First-principles data

At the r²SCAN+rVV10 level, the (001) facet of tetragonal Ba2Bi intermetallic in #139 shows a surface energy of 0.43 J/m².
At the r²SCAN+rVV10 level, trigonal As9F(0001) in #143 shows a surface energy of 0.03 J/m².
At the r2SCAN level, the (001) facet of tetragonal tantalum technetium carbide (Ta2TcC2) in #129 shows a surface energy of 1.85 J/m².
At the r2SCAN level, the (113) facet of tetragonal titanium manganese cobalt germanide (TiMnCo4Ge2) in #123 shows a surface energy of 2.32 J/m².
At the r²SCAN+rVV10 level, orthorhombic Cu2O4NF(110) in #43 shows a surface energy of 0.40 J/m².
According to r²SCAN+rVV10, the (11-23) surface of Hg3AsSe4Br in P63mc has a surface energy of 0.42 J/m².
According to r2SCAN, the (210) facet of cubic niobium nitride (NbN) in #225 (remark: perhaps lowered by a distortion) has a surface energy of 1.71 J/m².
At the r2SCAN level, the (001) facet of tetragonal cobalt palladium gallium sulfide (Co2Pd5GaS2) in #139 shows a surface energy of 0.85 J/m².